We ran the study of doping limits (r2SCAN+rVV10, against HSE06's band edges) on PbFCl-type BaIF and found that its n-type doping limit below the conduction-band bottom is -0.30 eV, its p-type doping limit above the valence-band top is 0.07 eV and its higher doping limit is 0.07 eV.
When the Fe5Ni7(312) surface in No. 12 (slab: large) is calculated with learned potential, on a structure that it relaxed and DFT didn't, the adsorption energy of H by a learned potential, on a structure that it relaxed and DFT didn't is -0.57 eV, the adsorption energy of CO by a learned potential, on a structure that it relaxed and DFT didn't is -1.35 eV and the adsorption energy of H less that of CO by a learned potential, on a structure that it relaxed and DFT didn't is 0.78 eV.